Simulation summary

Within rev-vdW-DF2, chlorine abstraction from CpTiCl3* by Al(CH₃)₂* yielding CpTiCl2* and Al(CH₃)₂Cl* on the Al-terminated (110) surface of Al₃Ti (remark: further bonds break past the saddle) is found to have a r(Ti···Cl) of the scissile bond in the transition structure of 3.05 Å, a Cl-Al bond length in the transition state (forming bond) of 2.98 Å, a ν_imag of the transition state (magnitude, slab frozen) of 98 cm-1, a Bader charge on the adsorbate in the transition state (net) of -1.43 e and a ΔZPE‡ (forward) of 0.01 eV.
Within rev-vdW-DF2, Al(C₂H₅)₃(ads) + TiCl₄(ads) → Al(C₂H₅)₃Cl(ads) + TiCl₃(ads) on Al-terminated γ-TiAl(110) is found to have a r(Ti···Cl) of the scissile bond in the transition structure of 3.93 Å, an Al-Cl bond length in the transition state (forming bond) of 2.80 Å, a ν_imag of the transition state (magnitude, slab frozen) of 56 cm-1, a Bader charge on the adsorbate in the transition state (net) of -2.05 e and a ΔZPE‡ (forward) of 0.01 eV.
Within rev-vdW-DF2, Ti(HCl)(NH)Cl₂(a) → Ti(NH)Cl₂(a) + HCl(a), TiN(100), N/Ti termination (remark: freeing the products takes more than this barrier; a reactant or product has no intact minimum) is found to have a r(Ti···Cl) of the scissile bond in the transition structure of 3.80 Å, a ν_imag of the transition state (magnitude, slab frozen) of 41 cm-1, a Bader charge on the adsorbate in the transition state (net) of -0.58 e and a ΔZPE‡ (forward) of 0.00 eV.
Within rev-vdW-DF2, the reaction Ti(N(CH3)2)Cl* → Ti(N(CH3)2)* + Cl* on Si-terminated C54-TiSi2(111) is found to have a r(Ti···Cl) of the scissile bond in the transition structure of 3.00 Å, a ν_imag of the transition state (magnitude, slab frozen) of 64 cm-1, a Bader charge on the adsorbate in the transition state (net) of 0.28 e and a ΔZPE‡ (forward) of -0.05 eV.